Ru2NiAl3 [P4/mmm], (110) surface, 4.2 Å film | DFT-HSE06 | density of states N(E) averaged over approximately E_F ± 0.2 eV 0.554 states/eV per atom
NbMo2Al8(100) surface [C2/m], 4.5-Å-thick slab | DFT-r2SCAN | vacuum work function 4.13 eV
Cs3MnI5 [I4/mcm], neutral native iodine interstitial (I(i)), 36-atom simulation cell, with respect to the elemental phases | optPBE-vdW (remark: doubtful: it includes the strain energy of another functional's geometry) | formation energy 0.17 eV
BaMgZn2 [R-3m] | DFT-PBEsol | density of states N(E) averaged over approximately E_F ± 0.4 eV 0.734 states/eV per atom | shear modulus (VRH average) 11.79 GPa | Hill Young's modulus E_H 31.60 GPa | elastic tensor component C11 69.42 GPa | elastic tensor component C12 26.68 GPa | elastic tensor component C13 16.55 GPa